Calculated properties

Formula, System, Functional, Remark, "Initial-state Y 3d binding-energy shift from the perfect crystal (one atom 3.0 Å from the defect's centre, the lower in value of 2 sorts there) [eV]", "Initial-state Y 3d binding-energy shift from the perfect crystal (one atom 3.0 Å from the defect's centre, the higher in value of 2 sorts there) [eV]", Initial-state Y 3d binding-energy shift from the perfect crystal (one atom 3.1 Å from the defect's centre) [eV], Initial-state Y 3d binding-energy shift from the perfect crystal (one atom 3.6 Å from the defect's centre) [eV], Initial-state Y 3d binding-energy shift from the perfect crystal (one atom 3.7 Å from the defect's centre) [eV], Initial-state Y 3d binding-energy shift from the perfect crystal (one atom 4.9 Å from the defect's centre) [eV]
cubic O3Y2, "nitrogen at the oxygen position neighboring silicon at the yttrium position (N_O–Si_Y), charge 0, on the Y site with 6 O at 2.25 to 2.33 Å", r²SCAN, "such values missed their lab check, which had only other elements", -0.23, -0.08, 0.14, -0.11, -0.09, 0.47